DFT results

Crystal  Symmetry  System  Functional  Remark  Result  measured
BiGaO3  Cm  -  revPBE0  -  average volume per atom 13.5 Å³ per atom  -
H2Ba2SOI2  Cm  -  vdW-DF2  -  bulk modulus K 23 GPa  -
Nb2W2O11  R-3m  -  DFT-LDA  doubtful: it includes the strain energy of another functional's geometry  enthalpy of formation -2.70 eV/atom  -
TaNb2Mo2Rh  I4mm  -  HSE06 hybrid DFT  -  transverse sound velocity vt of the polycrystalline aggregate 2.488 km s⁻¹; Debye temperature derived from elastic moduli 329.3 K  -
Nb2GaC MAX phase  -  ε_biax = +0.8% in the (10-10) plane  GAM  -  average volume per atom 14.4 Å³ per atom  -
NaLiSe2  P-6m2  -  DFT (PBEsol)  -  average volume per atom 21.9 Å³ per atom  -
BeZn2STeSe  C2  -  vdW-DF3-opt1  -  average electron effective mass 0.16 m₀  -
rock-salt AlP  Fm-3m  -  BLYP  -  average volume per atom 17.6 Å³ per atom  -
Y2Zn6Mg  P-3m1  -  DFT (PBEsol)  -  lowest Γ-point phonon frequency excluding acoustic modes (imaginary reported as negative) 80.90 cm^-1  -
Al3BN2As2  Cm  -  r2SCAN meta-GGA  -  lowest Γ-point phonon frequency excluding acoustic modes (imaginary reported as negative) 105.7 cm^-1  -
Sr5MgSe6  C2/m  -  DFT (PBEsol)  -  transverse sound velocity vt of the polycrystalline aggregate 2.503 km s⁻¹; Debye temperature derived from elastic moduli 271.7 K  -
Ba2InO3Br  P4/nmm  ε_biax = -2% in the (001) plane  r2SCAN meta-GGA  -  low-frequency dielectric constant 15.9  -
Zr2TiAu  P4/mmm  +1.6% (100) biaxial strain, out-of-plane dimension fixed  r2SCAN meta-GGA  -  lowest Γ-point phonon frequency excluding acoustic modes (imaginary reported as negative) 81.75 cm^-1  -
MgHgZn2Te3Se  Cm  -  r2SCAN meta-GGA  -  low-frequency dielectric constant 11.8  -
Ga2O3  R3m  ε_biax = -0.5% in the (0001) plane  B1WC  -  calculated direct band gap 3.507 eV  unstrained Ga2O3 (β, monoclinic, C2/m): smallest direct gap 4.76 eV
YCuTeS  Cm  -  r2SCAN meta-GGA  -  polycrystalline longitudinal sound velocity 4.426 km s⁻¹; transverse sound velocity vt of the polycrystalline aggregate 2.390 km s⁻¹; Debye temperature derived from elastic moduli 275.2 K  -